Crystal & Space group & Functional & E$_f$ [eV/atom] \\
\hline
WPt$_2$Ni & I-4m2, No. 119 & DFT (LDA) & -0.23 \\
MgCdS$_2$ & I4$_1$/amd, No. 141 & DFT (r2SCAN) & -1.18 \\
Tl$_2$SiCl$_6$ & Fm-3m, No. 225 & hybrid DFT (HSE06) & -1.14 \\
SnGe$_3$Pb$_6$ & I-4m2, No. 119 & DFT-PBEsol & 0.28 \\